Computed values

formula; symmetry; system; method; remark; ¹¹⁹Sn isotropic hyperfine parameter [MHz]; ¹¹⁹Sn dipolar hyperfine coupling T (A∥ = a_iso + 2T) [MHz]
rutile SnO2; P42/mnm; In on Sn's site, charge +1, spin 1, about C2v symmetry, nucleus: Sn with 6 O at 2.06 to 2.07 Å, 3.73 Å from the atom with the most spin, mean of 2 alike; DD-PBE0 on HSE06 geometries; the isotropic part lacks core polarization; 5.68; -0.24